Computed values

r²SCAN+D3(BJ)-ATM predicts that an As dopant on a N site (site 2 of 2) in AuAgC4N4 (space group P2/c, #13) (on 1 of 16 sublattice sites) has a substitutional energy of 2.23 eV. hybrid DFT (HSE06) gives Sc2ZrAl5 (space group I4/mmm) (remark: doubtful: it includes the strain energy of another functional's geometry) a formation enthalpy of -0.51 eV atom⁻¹. rVV10 gives ReSeTe (space group P-1) an average volume per atom of 24.4 A^3/atom. hybrid DFT (HSE06) predicts that Ba2MoS4 (space group I4/mmm, #139) (remark: doubtful: a missing or small moment may come from starting with too little spin, or none) has a density of states within about 0.4 eV of the Fermi energy of 0.344 states/eV per atom. DFT (r2SCAN) predicts that a Co dopant on a Sn site in kesterite Cu2ZnSnSe4 (space group I-4, #82) (on 1 of 5 sublattice sites) (remark: doubtful: the moment doesn't fit the electron count, so bands are partly filled on this k-mesh) has a net spin magnetization integrated over the cell of 1.228 Bohr magnetons and a largest single-site spin moment (m_max) of 2.181 Bohr magnetons. hybrid DFT (HSE06) predicts that an Au5Zn2(001) slab (space group C2/c, #15) (3.7 Å thick film) (remark: doubtful: it includes the strain energy of another functional's geometry) has a γ_surf of 0.92 J m-2. BLYP predicts that a CsCaSbCl6(11-20) slab (space group P312, #149) (3.5 Å thick film) has a VBM depth below vacuum of 6.47 eV. DFT (LDA) gives neutral antisite In on the Ca sublattice (14-fold site) in Ca5Cu2In (space group Fmmm, #69) (vs. pure elements, 32 atoms/cell) (remark: doubtful: it includes the strain energy of another functional's geometry) a formation energy E_f of -0.28 eV. revTPSS predicts that the (010) surface of CaWO4 (space group P2/c) (17.3 Å film) (remark: doubtful: it includes the strain energy of another functional's geometry) has a γ_surf of 0.39 J m-2. DFT-PBEsol gives La2ScPd4Sb3 (space group P-4m2, #115) a density of states within about 0.4 eV of the Fermi energy of 0.531 states/eV per atom, an isotropic shear modulus μ (Hill approximation) of 24.55 GPa, a Young's modulus (Voigt–Reuss–Hill average) of 68.09 GPa, a C11 of 139.6 GPa, a C12 of 68.27 GPa and a C13 of 87.24 GPa. DFT-PBEsol predicts that K2IBr3 (space group C2/m, #12) (remark: doubtful) has an average volume per atom of 41.1 A^3/atom. DFT (r2SCAN) predicts that a ZrCoGa2(010) slab (space group Cmcm, #63) (9.4 Å thick film) has a density of states within about 0.2 eV of the Fermi energy of 0.740 states/eV per atom.